Simulation summary

compound  case  theory  remark  result
methylated amorphous SiO2 (a model of SiOCH), with 2.8 Si-CH3 and 1.4 OH per nm²  reaction O-H* + BCl3 → O-BCl2* + HCl, 1.45 nm² cell  r2SCAN+rVV10  one patch of a glass that a learned potential made; the slab may have a lower form  dTS(H–Cl) of the bond formed in the reaction 1.55 angstrom; dTS(B–O) of the bond formed in the reaction 1.47 angstrom; O–H separation at the saddle point for the bond that breaks 1.22 angstrom; B–Cl separation at the saddle point for the bond that breaks 2.22 angstrom; lower bound for the imaginary normal-mode frequency of the first-order saddle point 964 cm-1; ZPE contribution to the energy of the transition state measured from the separated reactants -0.10 eV
Cl-passivated Si(001)-(2×1) with +1.5% biaxial in-plane strain  reaction H(g) + Cl* → HCl(g) (abstraction by a radical) at a surface Si atom, 2.44 nm² surface cell  r2SCAN+rVV10  -  transition-state interatomic distance of the H–Cl bond made in the reaction 1.69 angstrom; transition-state interatomic distance of the Si–Cl bond broken in the reaction 2.21 angstrom; lower bound on the size of the imaginary frequency along the reaction coordinate at the TS 692 cm-1
Cl-covered Ge(111)  reaction H(g) + Cl* → HCl(g) (abstraction by a radical) at a surface Ge atom, 1.25 nm² cell  r2SCAN+rVV10  -  transition-state interatomic distance of the H–Cl bond made in the reaction 1.98 angstrom; transition-state interatomic distance of the Ge–Cl bond broken in the reaction 2.21 angstrom; lower bound on the size of the imaginary frequency along the reaction coordinate at the TS 415 cm-1
chlorine-passivated silicon (001) 2×1 surface with one buried C atom just under the reaction site  reaction H(g) + Cl* → HCl(g) (abstraction by a radical) at a surface Si atom, 2.36 nm² surface cell  r2SCAN+rVV10  -  transition-state interatomic distance of the H–Cl bond made in the reaction 1.66 angstrom; transition-state interatomic distance of the Si–Cl bond broken in the reaction 2.22 angstrom; lower bound on the size of the imaginary frequency along the reaction coordinate at the TS 682 cm-1
amorphous InGaZnO₄ with 6.9 × 10¹⁴ OH groups/cm²  reaction O-H* + BCl3 → O-BCl2* + HCl (first ligand exchange), 1.16 nm² supercell  r2SCAN+rVV10  one patch of a glass that a learned potential made; other bonds change too; the saddle covers only part of the step  TS bond length of the new H-Cl bond 2.51 angstrom; TS bond length of the new B-O bond 1.37 angstrom; saddle-point distance R(O···H) of the bond broken in the reaction 0.97 angstrom; saddle-point distance R(B···Cl) of the bond broken in the reaction 2.17 angstrom